DFT results

We ran HSE on interstitial O near the interface of HfO2/SiO2 on Si(110) (0.7 Å into the amorphous SiO2 from interface 1, the upper (110) face of Si against SiO2, bonded to 2 Si at charge 0, bonded to 2 Si at charge -2) (remark: one site in one model; one charge is only metastable; its rebonding leaves an atom further out short of a bond; the defect moves or rebonds away from this site; its depth differs with its charge; this method missed its lab check; includes rebonding) and found that its defect level for the vertical transition from charge -1 to 0, measured from the silicon valence band edge is 0.43 eV, its E_relax after vertical transition (-1 → 0) is 3.62 eV and its mass-weighted displacement ΔQ between charge states 0 and -1 is 15.5 amu^½ Å.
When interstitial H near the Al2O3/Si(001) interface (0.0 Å into the amorphous Al2O3 from interface 2, the lower (001) face of Si against Al2O3, bonded to 1 Si at charge +1, bonded to 1 Si at charge -1) is calculated with HSE (remark: one site in one model; a metastable level; its rebonding leaves an atom further out short of a bond; this method missed its lab check; includes rebonding), the defect level for the vertical transition from charge 0 to +1, measured from the silicon valence band edge is 0.10 eV, the E_relax after vertical transition (0 → +1) is 0.88 eV and the mass-weighted displacement ΔQ between charge states +1 and 0 is 3.7 amu^½ Å.
When a Si vacancy near the interface of Si3N4 on Si(111) (1.7 Å into the Si from interface 1, at a site bonded to 4 Si) is calculated with HSE (remark: one site in one model; a metastable level; the defect moves or rebonds away from this site; this method missed its lab check), the defect level for the vertical transition from charge +2 to +1, measured from the silicon valence band edge is 0.42 eV, the E_relax after vertical transition (+2 → +1) is 0.29 eV, the defect level for the vertical transition from charge +1 to +2, measured from the silicon valence band edge is -0.26 eV, the E_relax after vertical transition (+1 → +2) is 0.39 eV and the mass-weighted displacement ΔQ between charge states +2 and +1 is 2.0 amu^½ Å.
When interstitial C near the Si4O5N2/Si(001) interface (0.7 Å into the Si from interface 2, bonded to 1 H + 3 Si at charge +2, bonded to 3 Si at charge -2) is calculated with HSE (remark: one site in one model; one charge is only metastable; includes a wider rearrangement of the stack; its rebonding leaves an atom further out short of a bond; this method missed its lab check; includes rebonding), the defect level for the vertical transition from charge -1 to 0, measured from the silicon valence band edge is 0.44 eV, the E_relax after vertical transition (-1 → 0) is 0.84 eV and the mass-weighted displacement ΔQ between charge states 0 and -1 is 18.9 amu^½ Å.
We ran HSE on interstitial H near the SiO2/Si(111) interface (0.1 Å deep in the amorphous SiO2 measured from interface #1, number of Si bonds 2 for charge +1 e and 1 for charge -1 e) (remark: one site in one model; a metastable level; this method missed its lab check; includes rebonding) and found that its defect level for the vertical transition from charge 0 to -1, measured from the silicon valence band edge is 1.24 eV, its E_relax after vertical transition (0 → -1) is 0.53 eV, its defect level for the vertical transition from charge -1 to 0, measured from the silicon valence band edge is 0.23 eV, its E_relax after vertical transition (-1 → 0) is 0.48 eV and its mass-weighted displacement ΔQ between charge states 0 and -1 is 2.7 amu^½ Å.
We ran HSE on a silicon vacancy close to the Si(001)/Si2N2O interface (9.0 Å into the Si from interface 2, Si coordination 4) (remark: one site in one model; the defect moves or rebonds away from this site; a broken-symmetry spin state; this method missed its lab check; includes rebonding) and found that its defect level for the vertical transition from charge 0 to -1, measured from the silicon valence band edge is 0.99 eV, its E_relax after vertical transition (0 → -1) is 0.36 eV, its defect level for the vertical transition from charge -1 to 0, measured from the silicon valence band edge is 0.41 eV, its E_relax after vertical transition (-1 → 0) is 0.22 eV and its mass-weighted displacement ΔQ between charge states 0 and -1 is 7.8 amu^½ Å.